Calculated properties

formula & symmetry & system & method & remark & gallium-69 contact hyperfine constant [MHz] & axial hyperfine coupling constant b of ⁶⁹Ga (with A∥ = a + 2b) [MHz] \\
\hline
GaInO$_{4}$Zn & P2/m, No. 10 & $\mathrm{F_{i}}$ center, Ga and Zn ordered in rows, charge 0, spin 1/2, about Cs symmetry, nucleus: Ga with 4 O at 1.81 to 1.86 Å, 1.81 Å from the atom with the most spin & r2SCAN on HSE06 geometries & the isotropic part lacks core polarization; in a test radical the isotropic part was over 25% off the all-electron value & -71.2 & 1.30 \\